DFT results

Formula & Symmetry & Case & Functional & Remark & Result \\
\hline
SiMe3Cl adsorbed on bare 4H-SiC(11-20) & - & coverage 0.93 per nm², reacted: split into SiC2H6Cl (on C and Si) and CH3 (on Si), 1 Si-C bond opened & RPBE-D3//r2SCAN+rVV10 & the same calculation in r2SCAN+rVV10 missed its lab check; other products may be lower & reactive adsorption energy relative to the gas-phase molecule (negative = exothermic) -2.81 eV \\
zinc-blende GaAs & #216 & substitutional vanadium on the gallium site, S = 3/2 center, net charge -1, symmetry ~C3v & hybrid DFT (HSE06) & - & sum of As atomic spin populations 0.04 electrons; sum of Ga atomic spin populations 0.18 electrons; sum of V atomic spin populations 2.78 electrons \\
HfC & #225 & vacancy-mediated migration of platinum, substitutional on the Hf site, paired with V_Hf & PBEsol on r2SCAN geometries & the same calculation in r2SCAN missed its lab check; an upper bound & activation energy of diffusion at a fixed vacancy concentration 3.51 eV \\
reaction Ru(tmm)(CO)3* → Ru(CO)3* + tmm* on Ru(10-15) precovered with 2.4 tmm per nm² & - & 1.69 nm² cell, tmm: trimethylenemethane & harmonic transition-state theory on RPBE//rev-vdW-DF2 & a ligand is bound by another atom than usual; the barrier may be far too high, as the path may not begin at the reactant's lowest pose; may be too fast, as any rise to the separated fragments isn't counted; the reactant is unbound in this method, so this means little & decadic logarithm of the forward rate coefficient in s⁻¹ at 200 °C 8.6; decadic logarithm of the forward rate coefficient in s⁻¹ at 300 °C 9.6; decadic logarithm of the forward rate coefficient in s⁻¹ at 400 °C 10.4 \\
α-Al$_{2}$O$_{3}$ & #167 & carbon–lanthanum defect pair (C$_\text{Al}$–La$_\text{Al}$), q = +2, S = 1/2, approximately C1 symmetry & DD-PBE0 on HSE06 geometries & - & sum of Al atomic spin populations 0.00 electrons; sum of C atomic spin populations 0.00 electrons; sum of La atomic spin populations 0.04 electrons; sum of O atomic spin populations 0.96 electrons \\
bare Ir(111) & - & band of the antisymmetric deformation of CH3 bonded to Si (6 modes per cell) at the reacting site after the step SiHMe3 → SiMe3* + H*, 1.0 nm² cell & r2SCAN+rVV10 & such values missed their lab check in r2SCAN+rVV10; the product may have lower forms & intensity-weighted average harmonic wavenumber 1430 cm-1; harmonic band position after H → D exchange 1032 cm-1 \\
surface reaction SiH$_{3}$CH$_{3}$(a) → CH$_{3}$(a) + SiH$_{3}$(a) on Si-terminated Mo$_{3}$Si(110) with Br preadsorbed at 7.4 atoms nm⁻² & - & lateral cell area: 1.35 nm² & optB88-vdW//rev-vdW-DF2 & not checked against measurements; the layer rearranges into a higher form than its reference, and a lower one may exist; an adsorbed state may be short-lived & surface reaction energy ΔE, each adsorbate in its own cell 1.37 eV \\
Al$_{3}$Ni$_{2}$ & #164 & freestanding 1.4 nm (11-20) film, conduction along [0001] at 300 K, 7 atomic planes thick & DFT (r2SCAN) & not checked against measurements & ballistic conductance per unit width 10.2 G₀/nm; ballistic conductance normalised to cross-sectional area 0.564 ×10¹⁵ S/m²; ballistic conductance per unit area normalised by its bulk value 1.32; CRTA conductivity divided by the bulk value at identical τ 1.04 \\
aqueous Si–Ge oxidation reaction between H$_{2}$O$_{2}$ and the Si(OH)$_{3}$–Ge(SiH$_{3}$)$_{3}$ molecular cluster model of SiGe & - & stepwise oxidative pathway, 1 M etchant, 3 added explicit waters & LC-ωPBE-D3(BJ)/SMD//B3LYP-D4 & this method missed its lab check; the change with temperature is unreliable; ωB97M-V's barriers for Ge and SiGe are far above those from measured etch rates & common logarithm of the transition-state theory (TST) rate per bond per second in 1 molar etchant at 80 °C -4.4 \\
Sc-terminated ScSi(010) with one Si atom 2.1 Å below the surface replaced by P & - & c < a < b setting & rev-vdW-DF2 & this method missed its lab check on pure metals; run without spin, though it may be magnetic; reference state: run without spin, though it may be magnetic & impurity segregation energy, E(this site) − E(same site type 5.4 Å deep) 0.02 eV \\
bare Ta(110) & - & ordered monolayer of the phosphonic acid C6H7O3P (R-PO(OH)2 → RPO3H* + ½ H2, R = phenyl), 3.72 molecules per nm², 2 per cell & rev-vdW-DF2 & this kind of calculation missed its lab check; such changes were mostly too negative; a ring has leant over, and binds through its carbons & WF shift vs. uncoated substrate -0.99 eV \\
interstitial hydrogen in amorphous gallium zinc oxide (Ga:Zn = 1:1) & - & sample #1 (162 atoms), Fermi level at the CBM, relative to ½H$_{2}$ & HISS & a learned potential made the glass; not checked against measurements; includes a lasting rearrangement of the glass & defect formation energy at the lowest-energy site (q = -1, OH beside two trapped electrons) -0.35 eV \\